DFT results

* α-quartz SiO2 (P3221, no. 154), nearest-neighbor K(i)–Sn(Si) pair, ground-state configuration in each charge state: DD-r2SCAN (remark: depends on the cell's size; not checked against measurements) minimum principal component of the elastic dipole tensor, charge state +1, Fermi level at the valence band maximum (positive for expansion) 3.6 eV, elastic dipole tensor, middle principal component, q = +1, E_F at VBM, positive if the defect expands the lattice 7.8 eV, P_1 in the +1 charge state for E_F = E_v (elastic dipole principal values ordered P_1 ≥ P_2 ≥ P_3, positive for dilatation of the crystal) 16.7 eV
* Ag at the (11-21)[1-100] symmetric tilt grain boundary in hcp Ru, occupying Ru lattice sites, 2.39 solutes per nm²: PBEsol + Landauer transport (remark: the same calculation in r2SCAN missed its lab check on pure metals' clean boundaries; may not be converged) increase in resistance-area product over the clean boundary 0.112 fΩ m², Sharvin-corrected specific resistance 0.510 fΩ m², ⟨R⟩, average electron reflection probability 44.3 %, areal Landauer conductance 0.8691 ×10¹⁵ S/m²
* amorphous gallium-zinc oxide (5:1 Ga:Zn), O atom (neighbours Ga at 1.84 Å (which has 4 O), Ga at 1.94 Å (3 O), Ga at 1.98 Å (3 O); 2.49 Å from the defect) at an O vacancy with one H 2.0 Å away (charge -1; as H on metal; the missing O was bonded to 3 Ga; the metals nearest to the vacant site are Ga at 1.2 Å, Ga at 1.5 Å, Ga at 2.9 Å, Ga at 3.3 Å and Ga at 3.5 Å): HSE06 ΔSCF on r2SCAN geometries (remark: not checked against measurements; a learned potential made the glass; metals trap two of the electrons; includes a lasting rearrangement of the glass; without the cell's charged background, about 0.2 eV higher per unit of positive charge) O 1s binding energy relative to the average for oxygen in the defect-free film 0.10 eV
* Sb at the Σ13 (320)[001] STGB in fcc Cu, area per solute atom of 0.69 nm²: PBEsol (remark: only its sign in r2SCAN was checked against measurements) change in ideal work of separation per segregant atom, Rice-Wang thermodynamic model, segregant remaining at its as-fractured site (negative if embrittling) -0.86 eV
* the reaction NHNH* → 2 NH* on Rh(100): RPBE//rev-vdW-DF2 activation energy from the adsorbed reactant 0.84 eV, apparent activation barrier, referenced to the gas-phase reactant -1.27 eV
* reduced-density amorphous InGaZnO4 (ρ = 4.75 g cm⁻³), Zn atom (bonded to 4 O; 3.49 Å from the defect) at an O vacancy holding one H (charge -1; as H on metal; the missing O was bonded to 3 In; nearest metals In at 1.7 Å, In at 1.7 Å, In at 2.2 Å, Zn at 3.1 Å and Zn at 3.3 Å): HSE06 on r2SCAN geometries (remark: such values missed their lab check; a learned potential made the glass; it may ionize in a larger cell; metals trap two of the electrons, and in HSE06 such forms are almost never as stable as charge +1) C_Q (e²qQ/h) of ⁶⁷Zn -43.0 MHz
* reaction 13/3 Ni2Al3(s) + Ni(dmap)2(g) → 2/3 Al2O3(s) + 29/3 NiAl(s) + 2 AlN(s) + 4 C(s) + 6 CH4(g), dmap: 1-dimethylamino-2-propoxide: rev-vdW-DF2 (remark: this method missed its lab check, putting depositions too far uphill) electronic energy of reaction -15.43 eV, free energy of reaction, ΔG_r, at 200 °C and a partial pressure of 1 bar for each gas -19.27 eV, free energy of reaction, ΔG_r, at 300 °C and a partial pressure of 1 bar for each gas -19.95 eV, free energy of reaction, ΔG_r, at 400 °C and a partial pressure of 1 bar for each gas -20.61 eV
* In-As bond breaking by OH⁻(aq) in InAs modeled as an In(OH)2(H2O)-AsH2 cluster, extra explicit H2O: 2, etchant: 1 mol/L, reaction type: hydrolysis: r2SCAN-D4/SMD//B3LYP-D4 (remark: this method missed its lab check; the metal has fewer neighbors than in many solids, so may react far more easily than its film; the metal may hold too few waters; ωB97M-V's barriers on metals are below measured ones) ΔG‡(25 °C, largest rise from reactants or any earlier minimum) 106.0 kJ/mol, per-bond log10 TST rate (rate in s⁻¹) for 1 M etchant at T = 25 °C -5.8
* NbCl5* + H* → NbCl4* + HCl* on Si-terminated NbSi2(10-12) with a H precoverage of 9.8 per nm², surface cell area 1.53 nm²: harmonic transition-state theory on RPBE//rev-vdW-DF2 (remark: the surface itself rearranges; the layer rearranges into a higher form than its reference, and a lower one may exist; may be too fast, as any rise to the separated fragments isn't counted) log10 of the site-normalized forward rate constant in s⁻¹ at unit coverages, 200 °C -2.2, log10 of the site-normalized forward rate constant in s⁻¹ at unit coverages, 300 °C 0.6, log10 of the site-normalized forward rate constant in s⁻¹ at unit coverages, 400 °C 2.6
* Ge(111) surface with each topmost Ge atom bonded to one H atom, etch step (*Ge)3Ge(NH2) + H2O(g) → (*Ge)2Ge(NH2)(OH) + *GeH (H2O breaking the Ge-Ge back bond), 1.25 nm² surface cell: r2SCAN+rVV10 ZPE correction to the activation energy from the adsorbed state -0.11 eV, ΔZPE (separated reactants → TS) -0.04 eV, ZPE correction to E_ads (before reaction) 0.07 eV, zero-point energy difference, product minus isolated reactants 0.02 eV
* gas-phase dissociation SiCl3(hfac)⁺ → SiCl2(hfac) + Cl⁺, hfac: hexafluoroacetylacetonato: ωB97M-V//ωB97X-D3(BJ) (remark: not checked against measurements) energy of dissociation at 0 K 5.36 eV
* wurtzite AlN (P63mc), Hf on Al's site next to interstitial H, charge 0, atom: N with 4 Al at 1.91 to 1.94 Å, 3.0 Å from the defect: r2SCAN QTAIM atomic charge of N in the ground state -2.39 e, Δq_Bader(N) relative to the pristine bulk 0.01 e
* interstitial H near the interface of HfO2 on In-terminated InP(001), 0.5 Å into the amorphous HfO2 from interface 2, the lower cation-terminated (001) face of InP against HfO2, bonded to 1 H at charge +1, bonded to 1 Hf + 1 In at charge -1, Fermi level at the VBM of InP, against H2 molecules: HSE06 (remark: one site in one model; the defect moves or rebonds away from this site; a charge may be bound only by the small cell; not checked against measurements) E_f (q = 0) 0.24 eV
* zinc-blende AlAs (F-43m), O on As's site, charge +1, C3v symmetry, local vibrational mode: the 4th highest of 5, in a phonon gap: r2SCAN (remark: the structure may be metastable in r2SCAN) fractional contribution to the mode's kinetic energy from the 3rd largest contributor of 3 aluminum atoms 1.94 Å from the defect's oxygen 0.06, angular deviation from ⟨111⟩ of the motion of the oxygen atom in the defect 1 °
* reaction Ir(CH3C(O)CHC(CH2)O)(acac)* → Ir(acac)* + CH3C(O)CHC(CH2)O* on Al/Ir-terminated IrAl(110), acac: acetylacetonate: rev-vdW-DF2 (remark: this method missed its lab check) activation energy from the adsorbed reactant 0.67 eV
* HfN (Fm-3m, no. 225), Ga diffusion via vacancies, substitutional on the N site, paired with V_N: optB86b-vdW on r2SCAN geometries (remark: the same calculation in r2SCAN missed its lab check) activation energy for diffusion with a frozen-in vacancy concentration 3.23 eV